DFT results

We ran rev-vdW-DF2 on Bi2S2Te in C2/m (+0.75% uniaxial deformation along [100]) and found that its computed band gap is 0.9 eV. When Mg3HfTi2Zr3Pd3 in Cmm2 is calculated with PET-OMat-S (machine-learned potential), the shear modulus (Hill average) is 31.70 GPa, the Young's modulus (Hill average) is 83.60 GPa, the highest zone-centre vibration of the computed cell is 242.3 cm⁻¹, the energy of mixing from MgHfZrPd and MgTiZrPd in the P4mm structure is 5.852 meV/atom, the Poisson's ratio (Hill average) is 0.319 and the longitudinal speed of sound in a polycrystal is 4.214 km/s. When Hf2ZrRh in P4/mmm is calculated with PBEsol+DMFT, the largest lasting moment of a d shell in the paramagnet is 0.094 μB, the largest instantaneous moment of a d shell is 1.231 μB and the mass enhancement of the quasiparticles is 1.025. We ran r2SCAN on Cs4Na3LiSe4 in I-42m and found that its mean electron mass is 0.27 m_e. When BaLaMg2 in P4/mmm is calculated with LDA (remark: without LO-TO splitting), the top optical phonon is 192 cm-1. When Li4OBrI in I4mm is calculated with MACE-MPA-0 (machine-learned potential), the elastic constant C44 is 13.85 GPa, the Poisson's ratio (Hill average) is 0.204, the longitudinal speed of sound in a polycrystal is 3.559 km/s, the transverse speed of sound in a polycrystal is 2.171 km/s and the elastic Debye temperature is 272.1 K. When K2CdTiO4 in I-4 is calculated with PBEsol, the elastic constant C33 is 38.22 GPa, the elastic constant C44 is 23.42 GPa, the Poisson's ratio (Hill average) is 0.370, the longitudinal speed of sound in a polycrystal is 4.089 km/s, the transverse speed of sound in a polycrystal is 1.859 km/s and the elastic Debye temperature is 241.2 K. We ran PBEsol on BaAg2SiSe4 in I-42m (+1% biaxial strain in the (001) plane) (remark: doubtful: the gap is so narrow that the bands may be crossed or inverted) and found that its computed band gap is 0.0 eV. In the lab, unstrained BaAg2SiSe4 (tetragonal, I-42m) shows a band gap of 1.83 eV. We ran r2SCAN on hexagonal FeGe in P6/mmm and found that its lattice constant a is 4.986 Å, its lattice constant c is 4.111 Å, its density is 7.231 g/cm³, its mean distance to the nearest neighbour is 2.498 Å, its shortest distance from Fe to its first shell of neighbours is 2.493 Å and its longest distance from Fe to its first shell of neighbours is 2.509 Å. Measurements on FeGe (P6/mmm) find a = 5.003 Å (hexagonal, X-ray diffraction). We ran SG4 on CsMg4P2As in P4/mmm and found that its bulk modulus is 30 GPa. When W3Nb in Cmcm is calculated with HSE06 (remark: doubtful: it includes the strain energy of another functional's geometry), the energy of formation is -0.1 eV/atom. When ZrPt2Zn in Fm-3m is calculated with rSCAN, the density of states within about 0.2 eV of the Fermi level is 0.477 states/eV per atom and the mean Fermi velocity is 7.178 10⁵ m/s. We ran r2SCAN on NbMoGe4 in C2/m and found that its phonon-limited resistivity at 300 K is 20 μΩ cm. When SrNiCu2 in R-3m is calculated with r2SCAN, the volume is 19 Å³/atom. We ran HSE06 on Ag4Pd4Ge in I4/mmm and found that its density of states within about 0.2 eV of the Fermi level is 0.320 states/eV per atom. We ran PBEsol+D3(BJ) on Cu2ZnSiS2Te2 in C2 and found that its volume is 21 Å³/atom.